When tetragonal La4Y2SnSiC2 (I4/mmm, no. 139) is calculated with vdW-DF3-opt1 (remark: doubtful: the cell and its end members may not have kept one structure), the energy of mixing ΔE_mix (reference states: Y6SnSiC2 and La6SnSiC2, both in space group Fm-3m) is 30.92 meV/atom.